DFT results

Formula & Symmetry & Case & Theory & Remark & Result \\
\hline
layered hexagonal aluminum nitride & - & (10-10)-oriented surface, 14.3 Å film & MS2 & doubtful: it includes the strain energy of another functional's geometry & surface energy 2.0 J/m² \\
zinc-blende SnC & F-43m & (110) surface, 8.9 Å film, hydrogen-capped & DFT (PBEsol) & - & electron affinity 2.8 eV \\
Ga$_{4}$RbCs$_{3}$S$_{8}$ & C2 & - & DFT (PBE) & - & energy of mixing from CsGaS2 and RbGaS2 in the C2/c structure 1.875 meV/atom \\
InScO$_{3}$ & R3c & - & DFT-LDA & - & lattice constant a 5.363 Å; lattice constant c 14.30 Å; density 5.813 g/cm³; mean distance to the nearest neighbour 2.057 Å; shortest distance between two atoms 2.044 Å \\
Cs2MnTe2 & C2/c & K substituting for Cs, 1 in 12 & DFT (PBE) & - & net spin moment of the cell 0.000 μB; largest spin moment on one atom 4.110 μB \\
VRuCoNiSi8 & Cm & - & MACE-MPA-0 (machine-learned potential) & - & transverse speed of sound in a polycrystal 3.097 km/s; elastic Debye temperature 429.8 K \\
PdTiSi$_{2}$ & Pmc2$_{1}$ & neutral Ti-site vacancy, 32-atom cell, from the pure elements & DFT (PBEsol) & - & formation energy 1.7 eV \\
Mo$_{2}$SSe$_{3}$ & P2$_{1}$/m & 2D sheet, 1 layer & vdW-DF & - & calculated smallest direct gap 1.580 eV \\
Sn$_{2}$S$_{3}$Se & Ima2 & Te on the Se site, 1 in 4 & DFT (PBE) & - & lattice constant a 7.683 Å; lattice constant b 10.67 Å; lattice constant c 7.507 Å; mean distance from the doped site to its 3 nearest neighbours 2.898 Å; change in volume per atom 1.622 % \\
Ta2W2GeSi7 & Cm & As substituting for Si (site 5 of 7), 14.3% As & rSCAN & - & density of states within about 0.4 eV of the Fermi level 0.247 states/eV per atom \\
Hg$_{2}$SSe & P3m1 & - & DFT (PBEsol) & - & elastic constant C44 11.98 GPa; Poisson's ratio (Hill average) 0.381; longitudinal speed of sound in a polycrystal 3.092 km/s; transverse speed of sound in a polycrystal 1.357 km/s; elastic Debye temperature 151.8 K \\
cubic perovskite calcium titanium oxide & - & neutral Ti antisite on the Ca site, 40-atom cell, from the pure elements & DFT (PBEsol) & - & formation energy 4.6 eV \\
Ga$_{9}$In$_{2}$AlN$_{12}$ & P31m & - & HSE06@PBE & - & calculated band gap 2.7 eV \\
NbTaY$_{2}$O$_{8}$ & C2 & - & DFT (r2SCAN) & - & static dielectric constant 19 \\
AgNaO & F-43m & (110)-oriented surface, 9.9 Å film & DFT (PBEsol) & - & mean distance to the nearest neighbour 2.243 Å; distance between the film's outermost nuclei 8.218 Å; shortest distance between two atoms 2.067 Å \\
HfW2CrN2 & P4mm & - & DFT-LDA & - & bulk modulus 335 GPa \\